Simulation summary

Q: What does r2SCAN meta-GGA give for NbCo<sub>2</sub>Ni [#123]?
A: The magnetic moment per atom is 1.03 μB per atom.

Task: estimate the DFT (PBE) result for Mn<sub>6</sub>IrCoN<sub>2</sub> [#225].
Answer: magnetic moment per atom 0.95 μB per atom

Task: estimate the r2SCAN meta-GGA result for FePt2Pd [Pmmm].
Answer: magnetic moment per atom 1.08 μB per atom

Q: What does DFT (PBEsol) give for Sr<sub>2</sub>TiRuO<sub>6</sub> [#127]?
A: The magnetic moment per atom is 0.14 μB per atom.

Q: What does DFT (PBE) give for CoCu2 [Fm-3m]?
A: The magnetic moment per atom is 0.57 μB per atom.

Task: estimate the DFT (PBE) result for MnCuZnAl [P4mm] (+3.38% shear strain between [100] and [001]).
Answer: magnetic moment per atom 0.60 μB per atom

Measurements on Ni (fcc, Fm-3m) find a saturation moment per atom of 0.606 μB (0 K).
Task: estimate the r2SCAN meta-GGA result for Ni [#139].
Answer: magnetic moment per atom 0.00 μB per atom

Task: estimate the PBE+D3(BJ) result for ReMoS3Se [P3m1].
Answer: magnetic moment per atom 0.09 μB per atom